Calculated properties

According to HSE06 ΔSCF on r²SCAN geometries, an O atom (neighbours Ga at 1.83 Å (which has 4 O), In at 2.11 Å (6 O), In at 2.18 Å (6 O), In at 2.27 Å (6 O)) in amorphous-phase InGaZnO4 (defect-free, quenched sample 5) (remark: not checked against measurements; a learned potential made the glass) has a ΔBE(O 1s) relative to the O mean in the defect-free film of 0.28 eV.